Calculated properties

Compound & Symmetry & System & Functional & Highest long-lived on-site d-electron moment in the paramagnetic (PM) phase [μB] & Maximum equal-time d-shell moment [μB] & m*/m_band \\
\hline
TiS & P-6m2, hexagonal & - & PBEsol+DMFT & 0.064 & 1.580 & 1.198 \\
La2TiNbGe2 & P-4m2, tetragonal & (001) biaxial strain, ε∥ = +2%, ε⊥ = 0 & PBEsol+DMFT & 0.231 & 1.768 & 1.091 \\
epsilon-Ti2N & P42/mnm, tetragonal & - & PBEsol+DMFT & 0.098 & 1.562 & 1.185 \\
TiCoGe & P-62m, hexagonal & +3.6% biaxial strain parallel to (0001) & PBEsol+DMFT & 0.385 & 1.621 & 1.510 \\
VTa2NbC4 & Pmmm, orthorhombic & - & PBEsol+DMFT & 0.270 & 1.788 & 1.160 \\
YMn2Ga2C & P4/mmm, tetragonal & - & PBEsol+DMFT & 1.335 & 2.349 & 2.800 \\
Mo4Pt & R-3m & - & PBEsol+DMFT & 0.104 & 1.750 & 1.097 \\
FeS & P4/nmm, tetragonal & -2% [100] uniaxial strain & PBEsol+DMFT & 0.247 & 1.797 & 1.440 \\